When the (110) surface of NiCu (space group Pm-3m) (8.0 Å film) is calculated with MACE-MPA-0 (machine-learned potential), the surface energy γ is 1.54 J/m².
When neutral V(Eu) in europous oxide (space group Fm-3m) (32-atom cell, O-rich) is calculated with GGA-PBEsol, the formation energy is -3.71 eV.
When ordered Cd0.2Hg0.4Zn0.4Te (space group Cm) is calculated with GGA-PBE, the electron effective mass m* is 0.05 m0.
We ran GGA-PBE on the (010) surface plane of FeCoB2 (space group Amm2) (8.6 Å film) and found that its WF is 4.73 eV.
We ran GGA-PBEsol on MnP-type nickel monosilicide (space group Pnma) (remark: doubtful) and found that its N(E) within ~0.2 eV of EF is 0.240 states/eV per atom.
We ran GGA-PBEsol on neutral V(In) in CuAu-ordered In0.5Ga0.5P (space group P-4m2) (32-atom cell) (remark: doubtful: the moment doesn't fit the electron count, so bands are partly filled on this k-mesh) and found that its net spin magnetic moment per cell is 0.770 Bohr magnetons and its largest single-site spin moment (m_max) is 0.066 Bohr magnetons.
We ran LDA on the (100) surface plane of Cd3F2Br4 (space group I4/mmm) (4.0 Å film) and found that its calculated energy band gap is 1.60 eV.
We ran HSE06 on ordered Hf0.5Ti0.5CoSb (space group R3m) and found that its calculated energy band gap is 1.46 eV.